First-principles data

At the GGA-PBEsol level, the (10-10) surface of NiAs-type NiBi (P63/mmc) (3.6 Å film) shows a surface energy of 0.80 J/m².

According to GGA-PBE, the (111) surface of NaTl-type LiZn (Fd-3m) (17.8 Å film) has a surface energy of 0.68 J/m².

At the PET-OMat-S (machine-learned potential) level, the (11-20) surface of CuPt-ordered InAlP2 (R3m) (6.0 Å film) shows a surface energy of 0.72 J/m².

At the PET-MAD-S 1.6 (machine-learned potential) level, the (010) surface of MgCd2HgSe4 (Cm) (6.4 Å film) shows a surface energy of 0.40 J/m².

According to GGA-PBEsol, GaBNSb (11-20) (R3m) (d_slab = 3.5 Å) has a surface energy of 0.34 J/m².

At the BLYP+D3 level, the (11-20) surface of CaZnO2 (R-3m) (4.8 Å film) (remark: doubtful: it includes the strain energy of another functional's geometry) shows a surface energy of 2.00 J/m².

At the GGA-PBE level, Mg4PdZn (100) (C2/m) (d_slab = 10.0 Å) shows a surface energy of 0.70 J/m².

At the GGA-PBE level, SiAl2 (10-10) (P-3m1) (d_slab = 7.4 Å) shows a surface energy of 0.79 J/m².

At the PW91 level, Fe2Ni2AsP (11-20) (R-3m) (d_slab = 5.6 Å) (remark: doubtful: it includes the strain energy of another functional's geometry) shows a surface energy of 1.35 J/m².

According to DFT-LDA, wurtzite GaP (10-10) (P6_3mc) (d_slab = 10.1 Å) (remark: doubtful: it includes the strain energy of another functional's geometry) has a surface energy of 0.88 J/m². In experiments on GaP (F-43m), the surface energy is 0.94 J/m² ((110) face, fracture energy, fracture experiments).

According to PET-OMat-S (machine-learned potential), TiCrSe2 (11-20) (P-3m1) (d_slab = 3.6 Å) has a surface energy of 0.30 J/m².

At the GGA-PBE level, the (001) surface of Ta2NbGe4Si2 (C222) (6.7 Å film) shows a surface energy of 1.79 J/m².

According to SevenNet-l3i5 (machine-learned potential), Rh (111) (d_slab = 19.7 Å) has a surface energy of 1.56 J/m².

According to MACE-MPA-0 (machine-learned potential), ScCu2GaO4 (11-20) (P-3m1) (d_slab = 4.6 Å) has a surface energy of 1.00 J/m².

According to GGA-PBE, Hf2MnCo (110) (P4/mmm) (d_slab = 4.4 Å) (remark: doubtful: it includes the strain energy of another functional's geometry) has a surface energy of 2.05 J/m².

According to GGA-PBEsol, KCdSb (100) (P4/nmm) (d_slab = 19.2 Å) has a surface energy of 0.36 J/m².

According to MACE-MPA-0 (machine-learned potential), NiAl2 (001) (Immm) (d_slab = 8.0 Å) has a surface energy of 1.30 J/m².

At the GGA-PBE level, the (110) surface of CrB4 (Immm) (4.8 Å film) (remark: doubtful: it includes the strain energy of another functional's geometry) shows a surface energy of 2.44 J/m².

At the EAM (force field) level, Mo2Pt3Pd (110) (Pmm2) (d_slab = 4.5 Å) shows a surface energy of 1.96 J/m².

At the MEAM (force field) level, dhcp Co (0001) (d_slab = 13.9 Å) shows a surface energy of 2.10 J/m². Experimentally, Co (phase not stated) has a mean surface energy of 1.95 J/m² (at melting point).

According to AM05, h-WO3 (11-20) (P6/mmm) (d_slab = 8.7 Å) (remark: doubtful: it includes the strain energy of another functional's geometry) has a surface energy of 1.24 J/m².

At the GGA-PBE level, Co2NiSi6 (10-10) (P-3m1) (d_slab = 6.5 Å) (remark: doubtful: it includes the strain energy of another functional's geometry) shows a surface energy of 1.81 J/m².

According to GGA-PBE, rock salt RbBr (001) (Fm-3m) (d_slab = 13.6 Å) has a surface energy of 0.09 J/m².

At the r²SCAN level, the (11-20) surface of LaNi2Si (R-3m) (8.0 Å film) shows a surface energy of 1.53 J/m².